* SrTe3 in P-421m, at 1 GPa: PBEsol calculated bandgap 0.54 eV
* C4H7I2NS2 in Cc: DD-r2SCANH+SOC calculated bandgap 4.00 eV
* ZrV4C4 in I4/m: r2SCAN calculated bandgap 0.00 eV
* HfSn2Br8 in C2/m: rev-vdW-DF2 calculated bandgap 2.33 eV
* SnTa4C2As in P-6m2, ε_biax = +0.8% in the (0001) plane: HSE12s calculated bandgap 0.00 eV
* CdAu2SiS2Se2 in C2: DD-PBE0 calculated bandgap 1.39 eV
* RhCrV2Ta2 in P2/m: HSE06 calculated bandgap 0.00 eV
* K4RbCsBr6 in C2/m: BEEF-vdW calculated bandgap 4.43 eV
* CHBr3 in P63, at 3 GPa: DD-r2SCANH calculated bandgap 5.95 eV
* copper cadmium tin sulphide in C2: GW (G0W0 from r2SCAN) calculated bandgap 0.40 eV; vs measured: Cu2CdSnS4 (tetragonal, I-42m): band gap 1.38 eV
* SnCaCs2O4 in P1: HSE06 calculated bandgap 3.65 eV
* cubic strontium molybdenum trioxide in Pm-3m: HSE06 calculated bandgap 0.00 eV
* C6H18B3Cl6N3Pb3 in R3c: r2SCAN+D3(BJ) calculated bandgap 3.46 eV
* CoV7 in I4/mmm: HSE06 calculated bandgap 0.00 eV
* Ni4GeS4Se in R3m: r2SCAN calculated bandgap 0.00 eV
* Au3Mn2 in I4/mmm, ε_biax = +3% in the (001) plane: vdW-DF-cx calculated bandgap 0.00 eV